{"compound": "trigonal Mg₂Ga", "space_group": "P31c", "system": "Si incorporated on the Ga sublattice (9-fold site), substituted fraction x = 1/18", "method": "DFT-HSE06", "remark": "doubtful: it includes the strain energy of another functional's geometry", "substitutional energy [eV]": 0.31}